tetragonal KCd2AlSe4 (I-4), external pressure of 2 GPa by MS1 → calculated smallest direct gap 1.627 eV
1T-vanadium diselenide (P-3m1) by HSE06 → magnetic moment per atom 0.34 Bohr magnetons per atom
tetragonal NbRuCo2 (P4/mmm), under +4.5% shear between [001] and [110] by LDA → mean density of states in a window of roughly ±0.2 eV centred on EF 1.029 states/eV per atom, mean Fermi speed 3.362 10⁵ m/s, elastic strain energy 14.68 meV atom⁻¹, shear stress 8.555 GPa
hexagonal SrHgSi (P63/mmc), +0.8% strain applied along the [0001] axis by LDA → elastic strain energy 0.312 meV atom⁻¹, σ (uniaxial, tension positive) 0.519 GPa
TaPtSe3Te (Cm) by rVV10 → calculated band-gap energy 0.00 eV
orthorhombic Na4Br2IClF4 (Amm2) by LDA → formation energy from the elements -2.06 eV per atom
monoclinic TiPt2S2Se4 (Cm) by BEEF-vdW (remark: doubtful) → hole conductivity effective mass (directional harmonic mean) 1.136 mₑ
BaZnSiGe2 (I4mm) by TASK → mean density of states in a window of roughly ±0.2 eV centred on EF 0.241 states/eV per atom
orthorhombic zinc germanate (Imma) by PBEsol (remark: doubtful) → average electronic part of the relative permittivity 4.635, zero-frequency electronic refractive index (directional average) 2.153 [expt.: Zn2GeO4 (hexagonal, R-3): refractive index 1.769 (at 589 nm, in the basal plane)]
tetragonal MnNi2Al3 (P4/mmm) by r2SCAN (remark: doubtful) → stiffness matrix element C44 131.8 GPa, Poisson's ratio (Hill) 0.265, polycrystalline longitudinal elastic wave velocity vl 6.336 km s⁻¹, speed of sound (shear waves, polycrystal) 3.583 km s⁻¹, θD^el 512.5 K
trigonal TiNb2Ta2N5 (P3m1), cell parameters taken from TiNb2Mo2N5 by HSE06 → mean density of states in a window of roughly ±0.2 eV centred on EF 0.180 states/eV per atom
InAl4SbAs4 (Imm2), +1.5% biaxial strain in the (001) plane by AM05 → elastic strain energy 3.211 meV atom⁻¹, mean biaxial stress (tension positive) 1.347 GPa
monoclinic RuGe2 (C2/m), external pressure of 20 GPa by PET-OMAD-S (machine-learned potential) (remark: without LO-TO splitting) → highest-frequency Γ mode without LO–TO splitting 393 cm-1
tetragonal TaCu2 (I4/mmm) by optB88-vdW (remark: without LO-TO splitting) → highest-frequency Γ mode without LO–TO splitting 215 cm-1
cubic CdHg3S4 (P-43m) by AM05 → mixing energy relative to CdS and HgS in the F-43m structure 2.734 meV atom⁻¹
tetragonal Li2GaAlSe4 (I-42m) by PET-OMAD-S+D3(BJ) (machine-learned potential) (remark: without LO-TO splitting) → highest-frequency Γ mode without LO–TO splitting 414 cm-1